* HgZnS<sub>2</sub> (R3m): r2SCAN shifted to the HSE06 gap ordinary index n<sub>o</sub> at 589 nm (E ⊥ c) 2.66, refractive index for 589 nm light polarised parallel to the c-axis 2.92
* ZnFe(CO<sub>3</sub>)<sub>2</sub> (P-1): r2SCAN+U B/G 2.60, longitudinal speed of sound 6.85 km/s, v<sub>t</sub> 3.45 km/s, average sound velocity 3.87 km/s, Debye temperature T<sub>D</sub> 543 K, amorphous limit of the lattice thermal conductivity 1.7 W/(m K)
* NbSiAs (P4/nmm): DFT (r2SCAN) mean interband ε″ (800–2500 nm) 20
* Li<sub>3</sub>ReH<sub>8</sub> (I-42m): DFT (r2SCAN) E<sub>form</sub> -0.32 eV/atom
* I-Cu2MoS4 (I-42m): r2SCAN+rVV10 shifted to the HSE06 gap ordinary index n<sub>o</sub> at 589 nm (E ⊥ c) 3.42, refractive index for 589 nm light polarised parallel to the c-axis 2.96
* Co<sub>3</sub>Ni (Cmmm): DFT (r2SCAN) interband ε<sub>2</sub> at 3 eV 18, interband ε<sub>2</sub> at 5 eV 4.0
* TaNb<sub>5</sub> (Cmmm): DFT (r2SCAN) 5d orbital population per Ta atom (occupied states) 3.9, barycentre of the filled part of the Ta 5d band referenced to the Fermi energy -1.65 eV, 4d orbital population per Nb atom (occupied states) 4.3, barycentre of the filled part of the Nb 4d band referenced to the Fermi energy -1.65 eV
* TiMnRu<sub>2</sub> (Fm-3m): DFT (r2SCAN) E<sub>form</sub> -0.45 eV/atom
* La3PtBi (Cmcm): r2SCAN+rVV10 average Bader charge of La 1.23 e, average Bader charge of Pt -2.06 e, average Bader charge of Bi -1.64 e
* NaFe2(HPO4)(PO4) (P-1): r2SCAN+U elastic modulus c<sub>44</sub> 17.4 GPa, elastic modulus c<sub>55</sub> 12.9 GPa, elastic modulus c<sub>66</sub> 12.2 GPa, elastic modulus c<sub>14</sub> 6.6 GPa, elastic modulus c<sub>15</sub> -5.8 GPa, elastic modulus c<sub>16</sub> -1.7 GPa
* LaRu2PN (Cmcm): DFT (r2SCAN) plasma energy ħω_p 3.62 eV, Fermi-surface rms average of v<sub>F</sub> 3.56 ×10⁵ m/s, λ × ρ<sub>0</sub> 14.5 ×10⁻¹⁶ Ω m², ħω_p,min 2.97 eV, ω<sub>p</sub>,max 3.91 eV, resistivity–mean free path product along the best axis 12.7 ×10⁻¹⁶ Ω m²
* Fe2InO4 (C2/m): r2SCAN+U elastic modulus c<sub>11</sub> 249 GPa, elastic modulus c<sub>12</sub> 149 GPa, elastic modulus c<sub>13</sub> 132 GPa, elastic modulus c<sub>22</sub> 256 GPa, elastic modulus c<sub>23</sub> 127 GPa, elastic modulus c<sub>33</sub> 228 GPa
* Zr6C2N (P-31m): DFT (r2SCAN) CIELAB lightness L* 69, a* coordinate in CIELAB color space 5, yellowness (b*) 4, C* value in CIELAB color space 6
* Sr<sub>2</sub>MgNi<sub>2</sub> (Immm): DFT (r2SCAN) interband ε<sub>2</sub> at 0.5 eV 35, interband ε<sub>2</sub> at 0.75 eV 35, interband ε<sub>2</sub> at 1 eV 26, interband ε<sub>2</sub> at 1.25 eV 20, interband ε<sub>2</sub> at 1.5 eV 18, interband ε<sub>2</sub> at 2 eV 16
* BaAl<sub>2</sub>Te<sub>4</sub> (Cccm): r2SCAN+rVV10 effective mass of electrons 0.34 mₑ
* CaSbO<sub>2</sub>I (P2<sub>1</sub>/m): r2SCAN with spin–orbit coupling energy separation of the spin-split valence bands 0.00 meV, VB spin-splitting coefficient α 0.00 eV Å, magnitude of the conduction-band spin splitting 0.00 meV, k-linear conduction-band spin-splitting coefficient 0.00 eV Å
* ZrNb5Ru6 (P2/m): DFT (r2SCAN) 4d orbital population per Zr atom (occupied states) 2.9, barycentre of the filled part of the Zr 4d band referenced to the Fermi energy -3.15 eV, 4d orbital population per Nb atom (occupied states) 4.0, barycentre of the filled part of the Nb 4d band referenced to the Fermi energy -2.89 eV, 4d orbital population per Ru atom (occupied states) 7.3, barycentre of the filled part of the Ru 4d band referenced to the Fermi energy -2.91 eV
* Rb<sub>4</sub>Y<sub>3</sub>PuO<sub>8</sub> (R-3m): r2SCAN+U mean Bader basin volume V<sub>Bader</sub> of Rb 23.3 Å3, mean Bader basin volume V<sub>Bader</sub> of Y 13.0 Å3, mean Bader basin volume V<sub>Bader</sub> of Pu 18.6 Å3, mean Bader basin volume V<sub>Bader</sub> of O 16.1 Å3
* LiGe<sub>2</sub>MoO<sub>6</sub> (C2/c): r2SCAN+U shifted to the HSE06 gap absorption threshold for vertical transitions at α = 1 μm⁻¹ 3.54 eV, theoretical excess of the optical onset over the energy gap 0.74 eV, absorption threshold for vertical transitions at α = 10 μm⁻¹ 4.70 eV, direct optical absorption coefficient α at λ = 589 nm 0.00 per μm, ideal PCE at 0.5 μm absorber thickness (direct transitions only) 2.3 %
* Ag<sub>7</sub>Sb (Fm-3m): DFT (r2SCAN) V/N 18.3 Å³/atom
* SrBiO(BO3) (P21/c): DFT (r2SCAN) nearest-neighbour B–O distance 1.37 Å, nearest-neighbour Bi–O distance 2.17 Å, nearest-neighbour Sr–O distance 2.49 Å
* Ni<sub>3</sub>Nb(PO<sub>4</sub>)<sub>4</sub> (Pm): r2SCAN+U mean Bader basin volume V<sub>Bader</sub> of Ni 8.9 Å3, mean Bader basin volume V<sub>Bader</sub> of Nb 9.3 Å3, mean Bader basin volume V<sub>Bader</sub> of P 2.8 Å3, mean Bader basin volume V<sub>Bader</sub> of O 14.2 Å3
* La<sub>3</sub>Pd<sub>2</sub>Ga<sub>3</sub> (P-62m): DFT (r2SCAN) spectral width of the indefinite-permittivity range 0.00 eV, mean interband ε″ (800–2500 nm) 43
* CsAuSiH6 (P1): DFT (r2SCAN) effective mass of electrons at an angle of 14° to [10−1] 0.45 mₑ, conduction-band effective mass 2° off the ac-plane normal 1.0 mₑ, effective mass of electrons at an angle of 8° to [101] 2.0 mₑ